Simulation summary

| formula | case | functional | remark | result |
|---|---|---|---|---|
| bare Mo(110) slab | reaction [C4H9O3P]H* + MoOCl4 → [C4H9O3P]MoOCl3* + HCl at a full inhibitor layer of butylphosphonic acid (bound by BuPO3H2 → PC4H10O3* + ½ H2; 5.9 per nm²), 1.54 nm² supercell, gas pressure 10 Pa | transition-state theory on rev-vdW-DF2//r²SCAN+rVV10 | not checked against measurements; each molecule is taken to wait as the bound ion; from a constrained structure, not a true saddle; its electronic state is in doubt; the adsorbed precursor is ionized, so this holds only at about one per cell; with estimated vibrations | Arrhenius activation energy of the reaction from the adsorbed state (400 °C) 5.13 eV; log10 of the rate constant of the reaction from the adsorbed state in s⁻¹ (400 °C) -26.2 |
| pristine TiN(100) | reaction MoF6 → MoF6* (between the inhibitors) at a full inhibitor layer of ethanol (bound by EtOH → C2H5O* + ½ H2; 6.7 per nm²), 1.78 nm² supercell, gas pressure 10 Pa | transition-state theory on optB88-vdW//r²SCAN+rVV10 | not checked against measurements; each molecule is taken to wait as the bound ion; from a constrained structure, not a true saddle; its electronic state is in doubt; the adsorbed precursor is ionized, so this holds only at about one per cell; the top may be a constrained point on the way into the layer; with estimated vibrations | Arrhenius activation energy of the reaction from the adsorbed state (400 °C) 1.21 eV; log10 of the rate constant of the reaction from the adsorbed state in s⁻¹ (400 °C) 3.1; log10 of the forward rate per site in s⁻¹, ignoring the reverse reaction (400 °C) 2.1 |
| (0001) surface of β-Si3N4 with 6.0 OH and 6.0 NH groups per square nanometre | reaction O-H* + MoCl5 → O-MoCl4* + HCl at a full inhibitor layer of (dimethylamino)trimethylsilane (bound by SiMe3(NMe2) + H* → SiC3H9* + C2H7N; 2.0 per nm²), less one molecule per cell,, 1.50 nm² supercell, gas pressure 10 Pa | transition-state theory on optB88-vdW//r²SCAN+rVV10 | not checked against measurements; from a constrained structure, not a true saddle; the slab has a lower form; with estimated vibrations | Arrhenius activation energy of the reaction from the adsorbed state (400 °C) 1.07 eV; log10 of the rate constant of the reaction from the adsorbed state in s⁻¹ (400 °C) 5.2; log10 of the reverse rate constant in s⁻¹ (400 °C) 8.0; log10 of the reaction probability per collision (400 °C) -1.5 |
| OH-covered Cu2O(100) (5.6 bridging OH per nm²), a model for native Cu oxide | reaction Ru(tmm)(CO)3 → Ru(tmm)(CO)2* + CO (Ru(tmm)(CO)3 = tricarbonyl(trimethylenemethane)ruthenium) at a full inhibitor layer of butanethiol (bound by BuSH + OH* → C4H9S* + H2O; 5.6 per nm²), less one molecule per cell,, 1.43 nm² supercell, gas pressure 10 Pa | transition-state theory on rev-vdW-DF2//r²SCAN+rVV10 | not checked against measurements; from a constrained structure, not a true saddle; with estimated vibrations | Arrhenius activation energy of the reaction from the adsorbed state (250 °C) 4.05 eV; log10 of the rate constant of the reaction from the adsorbed state in s⁻¹ (250 °C) -26.7; log10 of the reaction probability per collision (250 °C) -40.7 |
| bare W(110) slab | reaction HfCp(NMe2)3 → C11H22HfN3* + H* (by C-H scission; HfCp(NMe2)3 = (cyclopentadienyl)tris(dimethylamido)hafnium) at a full inhibitor layer of trimethoxy(propyl)silane (bound by Si(nPr)(OMe)3 → SiC5H13O2* + CH2O* + ½ H2; 2.0 per nm²), less one molecule per cell,, 1.48 nm² supercell, gas pressure 10 Pa | transition-state theory on rev-vdW-DF2//r²SCAN+rVV10 | not checked against measurements; the reference layer relaxed to a lower form; with estimated vibrations | Arrhenius activation energy of the reaction from the adsorbed state (250 °C) 0.56 eV; log10 of the rate constant of the reaction from the adsorbed state in s⁻¹ (250 °C) 7.7; log10 of the reverse rate constant in s⁻¹ (250 °C) 2.7; log10 of the reaction probability per collision (250 °C) -0.7 |
| bare Ru(0001) slab | reaction Hf(OtBu)4 → C16H35HfO4* + H* (by C-H scission; Hf(OtBu)4 = tetrakis(tert-butoxo)hafnium) at a full inhibitor layer of (dimethylamino)trimethylsilane (bound by SiMe3(NMe2) → SiC5H14N* + ½ H2; 1.9 per nm²), 1.57 nm² supercell, gas pressure 10 Pa | transition-state theory on r²SCAN+rVV10 | not checked against measurements; an unconfirmed saddle; the inhibitors move aside, over an unknown barrier; with estimated vibrations | Arrhenius activation energy of the reaction from the adsorbed state (250 °C) 0.70 eV; log10 of the prefactor of the reaction from the adsorbed state in s⁻¹ (250 °C) 11.4; log10 of the rate constant of the reaction from the adsorbed state in s⁻¹ (250 °C) 4.6; log10 of the reverse rate constant in s⁻¹ (250 °C) 3.4; log10 of the reaction probability per collision (250 °C) -12.8 |
| dried a-SiO2 with strained, exposed Si sites and 1.4 free OH/nm² | reaction HfCp(NMe2)3 → Hf(C5H5)(NMe2)2* + NMe2* (opening one of the surface's Si-O bonds; HfCp(NMe2)3 = (cyclopentadienyl)tris(dimethylamido)hafnium), 1.45 nm² supercell, gas pressure 10 Pa | transition-state theory on r²SCAN+rVV10 | this method missed its lab check on sticking probabilities; a lower path may exist; an unconfirmed saddle; one patch of a glass that a learned potential made; the adsorbed molecule has a nearly broken bond; the slab has a lower form; with estimated vibrations | Arrhenius activation energy of the reaction from the adsorbed state (250 °C) 1.24 eV; log10 of the prefactor of the reaction from the adsorbed state in s⁻¹ (250 °C) 16.7; log10 of the rate constant of the reaction from the adsorbed state in s⁻¹ (250 °C) 4.7 |
| OH-terminated amorphous Al2O3 (7.2 OH nm⁻²) | reaction [C2H5S]* + Mo(CO)6 → [C2H5S]Mo(CO)5* + CO at a full inhibitor layer of ethanethiol (bound by EtSH + OH* → C2H5S* + H2O; 4.5 per nm²), 1.11 nm² supercell, gas pressure 10 Pa | transition-state theory on HSE06-D3(BJ)//r²SCAN+rVV10 | not checked against measurements; one patch of a glass that a learned potential made; the slab has a lower form; with estimated vibrations | Arrhenius activation energy of the reaction from the adsorbed state (250 °C) 1.22 eV; log10 of the rate constant of the reaction from the adsorbed state in s⁻¹ (250 °C) 1.1; log10 of the reverse rate constant in s⁻¹ (250 °C) 7.6; log10 of the reaction probability per collision (250 °C) -11.2 |
| AlN(0001) surface terminated by NH2 on three quarters of the top Al and by NH3 on the remaining quarter | reaction N-H* + Hf(MeCp)2Me(OMe) → N-Hf(MeCp)2(OMe)* + CH4 (Hf(MeCp)2Me(OMe) = methoxo(methyl)bis(methylcyclopentadienyl)hafnium), 1.00 nm² supercell, gas pressure 10 Pa | transition-state theory on rev-vdW-DF2//r²SCAN+rVV10 | this method missed its lab check on sticking probabilities; an approximate top, which may be no true saddle; the polar slab has an unscreened field; the saddle may be that of another motion | Arrhenius activation energy of the reaction from the adsorbed state (250 °C) 2.02 eV; log10 of the rate constant of the reaction from the adsorbed state in s⁻¹ (250 °C) -8.1; log10 of the reverse rate constant in s⁻¹ (250 °C) -1.7; log10 of the reaction probability per collision (250 °C) -20.2 |
| Si(110):H with one Si–H bond per top-layer atom | reaction Si-H* + BCl3 → Si-Cl* + BHCl2, 1.25 nm² supercell, gas pressure 10 Pa | transition-state theory on optB88-vdW//r²SCAN+rVV10 | r2SCAN+rVV10 missed its lab check on sticking probabilities | Arrhenius activation energy of the reaction from the adsorbed state (250 °C) 0.97 eV; log10 of the rate constant of the reaction from the adsorbed state in s⁻¹ (250 °C) 2.2; log10 of the reverse rate constant in s⁻¹ (250 °C) 0.5; log10 of the reaction probability per collision (250 °C) -10.5 |
| OH-terminated amorphous HfO2 (6.7 OH nm⁻²) | reaction C3H9OSi* + H2O → C3H10OSi + OH* at a full inhibitor layer of hexamethyldisilazane (bound by SiMe3(NHSiMe3) + H* → SiC3H9* + SiC3H11N; 2.5 per nm²), 1.19 nm² supercell, gas pressure 10 Pa | transition-state theory on r²SCAN+rVV10 | this method missed its lab check on layers' densities and losses; one patch of a glass that a learned potential made | Arrhenius activation energy of the reaction from the adsorbed state (250 °C) 0.97 eV; log10 of the prefactor of the reaction from the adsorbed state in s⁻¹ (250 °C) 12.4; log10 of the rate constant of the reaction from the adsorbed state in s⁻¹ (250 °C) 3.0; log10 of the reverse rate constant in s⁻¹ (250 °C) 9.6; Arrhenius activation energy of desorption of the gaseous product (250 °C) 0.55 eV; log10 of the prefactor of desorption of the gaseous product in s⁻¹ (250 °C) 17.2 |
| Co(0001)-(1×1)-H with H in fcc sites | reaction HfCl4 → HfCl3* + Cl*, 0.84 nm² supercell, gas pressure 10 Pa | transition-state theory on rev-vdW-DF2//r²SCAN+rVV10 | this method missed its lab check on sticking probabilities; a higher saddle may lie on the way; another reaction may be faster | Arrhenius activation energy of the reaction from the adsorbed state (250 °C) 0.87 eV; log10 of the rate constant of the reaction from the adsorbed state in s⁻¹ (250 °C) 3.0; log10 of the reverse rate constant in s⁻¹ (250 °C) 12.1; log10 of the forward rate per site in s⁻¹, ignoring the reverse reaction (250 °C) -6.2 |
| hydroxylated monoclinic ZrO2(-111), with 4.5 bridging OH per nm² | reaction C4H12NOSi* + H2 → C4H13NOSi + H* at a full inhibitor layer of bis(dimethylamino)dimethylsilane (bound by SiMe2(NMe2)2 + H* → SiC4H12N* + C2H7N; 2.3 per nm²), 1.33 nm² cell, gas at 10 Pa | transition-state theory on optB88-vdW//r²SCAN+rVV10 | r2SCAN+rVV10 missed its lab check on layers' densities and losses; a higher saddle may lie on the way; with estimated vibrations | Arrhenius activation energy of the reaction from the adsorbed state (250 °C) 1.73 eV; log10 of the rate constant of the reaction from the adsorbed state in s⁻¹ (250 °C) -5.1; log10 of the reverse rate constant in s⁻¹ (250 °C) 12.8; log10 of the reaction probability per collision (250 °C) -23.5 |
| OH-terminated amorphous TiO2 (4.1 OH nm⁻²) | reaction O-H* + Hf(NO3)4 → O-Hf(NO3)3* + HNO3, 1.46 nm² supercell, gas pressure 10 Pa | transition-state theory on ωB97M-V//r²SCAN+rVV10 | r2SCAN+rVV10 missed its lab check on sticking probabilities; one patch of a glass that a learned potential made | Arrhenius activation energy of the reaction from the adsorbed state (250 °C) 0.82 eV; log10 of the rate constant of the reaction from the adsorbed state in s⁻¹ (250 °C) 5.6; log10 of the reverse rate constant in s⁻¹ (250 °C) 12.2; log10 of the reaction probability per collision (250 °C) -0.4 |
| amorphous Ta2O5 with 4.7 OH per nm² | reaction O-H* + MoO2Cl2 → O-MoO2Cl* + HCl at a full inhibitor layer of bis(dimethylamino)dimethylsilane (bound by SiMe2(NMe2)2 + H* → SiC4H12N* + C2H7N; 3.1 per nm²), less one molecule per cell,, 1.27 nm² cell, gas at 10 Pa | transition-state theory on optB88-vdW//r²SCAN+rVV10 | not checked against measurements; one patch of a glass that a learned potential made; the slab has a lower form; with estimated vibrations | Arrhenius activation energy of the reaction from the adsorbed state (400 °C) 0.29 eV; log10 of the rate constant of the reaction from the adsorbed state in s⁻¹ (400 °C) 9.6; log10 of the reverse rate constant in s⁻¹ (400 °C) 10.3; log10 of the reaction probability per collision (400 °C) -3.6 |
| bare Cu(111) slab | reaction [CHO2]* + HfCl4 → Cl* + [CHO2]HfCl3* at a full inhibitor layer of HCOOH (bound by HCOOH → CHO2* + ½ H2; 6.7 per nm²), 1.48 nm² supercell, gas pressure 10 Pa | transition-state theory on r²SCAN+rVV10 | not checked against measurements; with estimated vibrations | Arrhenius activation energy of the reaction from the adsorbed state (250 °C) 0.11 eV; log10 of the prefactor of the reaction from the adsorbed state in s⁻¹ (250 °C) 13.1; log10 of the rate constant of the reaction from the adsorbed state in s⁻¹ (250 °C) 12.1; log10 of the reverse rate constant in s⁻¹ (250 °C) 7.6; log10 of the forward rate per site in s⁻¹, ignoring the reverse reaction (250 °C) 4.1 |
| a-WO3 surface (4.1 OH nm⁻²) representing the native oxide of tungsten | reaction O-H* + RuCpEt(CO)2 → O-Ru(C5H5)(CO)2* + C2H6 (RuCpEt(CO)2 = dicarbonyl(cyclopentadienyl)(ethyl)ruthenium), 1.46 nm² supercell, gas pressure 10 Pa | transition-state theory on optB88-vdW//r²SCAN+rVV10 | r2SCAN+rVV10 missed its lab check on sticking probabilities; a lower path may exist; one patch of a glass that a learned potential made | Arrhenius activation energy of the reaction from the adsorbed state (250 °C) 0.62 eV; log10 of the rate constant of the reaction from the adsorbed state in s⁻¹ (250 °C) 7.2; log10 of the reverse rate constant in s⁻¹ (250 °C) -5.3; log10 of the reaction probability per collision (250 °C) -3.1 |